DFT results

Q: What does r2SCAN give for Hf$_2$Fe$_3$Al (No. 166)?
A: The bulk modulus B$_0$ is 138 GPa.

Task: estimate the r2SCAN+rVV10, for the best-conducting or the mean polarisation result for SrNiSn$_2$ (No. 63) (remark: above a zero of ε1 at 1.92 eV that is too damped to count).
Answer: lowest plasmon energy (best-conducting or mean polarization) 12.53 eV

Task: estimate the PBEsol result for Y$_5$Al$_2$O$_2$ (No. 74).
Answer: E$_f$ -1.5 eV per atom

Task: estimate the HSE06, intrinsic part, bands filled at 300 K result for AuSi (No. 74).
Answer: σ$_{SH}$ (HSE06) -7 ħ/e S/cm and HSE06 spin Hall conductivity with spin polarization parallel to the spin current 345 ħ/e S/cm

Task: estimate the r2SCAN+DMFT at 600 K with a fixed double counting, paramagnetic, from the conductivity under 0.5 eV result for Co$_3$H (No. 194).
Answer: DMFT plasma energy from the partial conductivity sum rule with a cutoff of 0.5 eV 5.71 eV

Task: estimate the Boltzmann equation in r2SCAN result for Ba$_2$MnTe$_3$ (No. 62).
Answer: relative coherence contribution to the lattice thermal conductivity at 300 K (BTE, r2SCAN) 11.32 % and mean relative phonon linewidth at 300 K (BTE, r2SCAN) 1.53 %

Q: What does r2SCAN give for YZrPt$_6$ (No. 225)?
A: The shear modulus is 93 GPa and the Young modulus is 243 GPa.

Task: estimate the strained cells' stresses (r2SCAN) result for zircon-type lutetium orthovanadate (No. 141).
Answer: longitudinal (P-wave) modulus fed into AMSET 229 GPa

Task: estimate the r2SCAN result for HfMoRe$_2$ (No. 225).
Answer: total magnetic moment per atom 0.0 μB per atom

Task: estimate the HSE06 result for NaBaP (No. 189).
Answer: total magnetic moment per atom 0.0 μB per atom

Q: What does r2SCAN give for a LiBa$_3$Ti$_5$Ta$_3$O$_{21}$(101) slab (No. 36)?
A: The surface energy σ is 1.1 J/m^2.

Q: What does r2SCAN give for MgZr2Cd (P4mm)?
A: The E$_f$ is -0.1 eV per atom.